Computed values

solid Zr2(dmap)2(OiPr)6, molecular solid with P-1 symmetry, 2-formula-unit primitive cell, idealized ordered version of a disordered crystal; rev-vdW-DF2; mean Zr-O bond length: 2.113 Å; mean Zr-N bond length: 2.538 Å; mean bridged Zr-Zr distance: 3.298 Å; shortest intermolecular H-H contact: 2.07 Å; shortest intermolecular C-H contact: 2.87 Å; shortest intermolecular C-C contact: 3.65 Å